Calculated properties

When the reaction O-Sb(NMe2)2* + H2O + H2O → O-Sb(NMe2)(OH)* + HNMe2 + H2O (co-reactant's ligand exchange; following O-H* + Sb(NMe2)3 → O-Sb(NMe2)2* + HNMe2; the grafted Sb is bonded to one O of the surface) on α-cristobalite SiO2(101) with 4.9 single Si-OH groups per nm² (surface supercell of 1.63 nm²) is calculated with HSE06-D3(BJ)//r2SCAN+rVV10 (remark: r2SCAN+rVV10 missed its lab check on barriers), the activation barrier relative to the adsorbed state is 0.60 eV, the apparent barrier referenced to separated reactants is -0.55 eV, the ΔE‡_rev (adsorbed products) is 0.43 eV and the overall reaction barrier, maximum energy rise from any state to a subsequent state, including product desorption is 1.02 eV.
When the reaction Zr-O + HBr → Zr-Br + H-O of one molecule with one Zr-O bond in ZrO2 in the amorphous state (bond with the minimum transition-state energy among those sampled) is calculated with rev-vdW-DF2 on r2SCAN+rVV10 geometries (remark: barely checked against measurements; a learned potential made the glass; probably about 0.2 eV too low, to judge by coupled cluster on molecules; the search is unsure in glasses with a metal; the molecule may have easier ways to react), the barrier height from the molecule's lowest-energy configuration adjacent to the bond is 0.06 eV.